Simulation summary

- monoclinic ZrO2(010) between TiN(001) electrodes, Zr atom (bonded to 6 O at 1.99 to 2.35 Å and 1 N at 2.62 Å; 2.7 Å into the monoclinic ZrO2(010) from the electrode's outer plane) in a stack: r²SCAN ΔSCF (remark: atoms' shifts narrowly missed their lab check; one small model of the interface; the stack has a lower, rebuilt form; the stack's own moments are left out; a final state screened by an electron from the metal, up to 1 eV under the poorly screened one; the oxide's binding energies are probably too high) Zr 3d binding energy relative to gas-phase ZrF₄ (solid referenced to the Fermi level, gas to the vacuum level) -8.89 eV